Simulation summary

Calculations on CuPtO3 in C2/m with r²SCAN+U yield a heat of formation of -0.77 eV per atom.
With r²SCAN+rVV10, we obtain for Li3SrNiBi5 in C2/m a heat of formation of -0.43 eV per atom.
With r²SCANh, we obtain for Ge1 Hf1 Li2 Rh2 Si1 Ti1 in No. 160 a heat of formation of -0.87 eV per atom.
Calculations on O3 Si1 Sr1 in No. 221 with r²SCAN0 yield a heat of formation of -3.04 eV per atom. Experiment gives O3 Si1 Sr1 (C2/c) a formation enthalpy of -390.09 kcal/mol, or -3.3832 eV/atom (298 K).
Calculations on As1 Cu1 Na2 S4 in No. 82 with r2SCAN yield a heat of formation of -0.69 eV per atom.
With HSE06, we obtain for Au1 Na2 P1 in No. 15 a heat of formation of -0.52 eV per atom.
With r2SCAN, we obtain for AlZr8N7 in P63/mmc a heat of formation of -1.76 eV per atom.
Calculations on SmSbOSe2 in Pnma with HSE06+D3 yield a heat of formation of -1.79 eV per atom.
With PBE0, we obtain for Cl2 F4 Sr1 in No. 70 a heat of formation of -1.88 eV per atom.
Calculations on Al1 Ge2 La1 O9 Sr2 in No. 15 with r2SCAN yield a heat of formation of -2.85 eV per atom.
With HSE06, we obtain for Si2 Te3 in No. 5 a heat of formation of -0.12 eV per atom. As measured, Si2 Te3 (P-31c) has a formation enthalpy of -18.3 kcal/mol, or -0.159 eV/atom (mass spectrometry of vapour).
Calculations on Al6 O16 W3 in No. 2 with r²SCAN+U yield a heat of formation of -2.86 eV per atom.
With HSE06+D3, we obtain for Be1 Sn1 Te2 in No. 122 a heat of formation of -0.15 eV per atom.
Calculations on Cs2 Na1 O8 Rb3 Ta2 in No. 146 with PBE0 yield a heat of formation of -2.24 eV per atom.
With r²SCAN+U, we obtain for O6 Pt2 V1 in No. 12 a heat of formation of -1.28 eV per atom.
Calculations on As1 Ba3 N1 in No. 194 with r²SCAN+rVV10 yield a heat of formation of -1.07 eV per atom.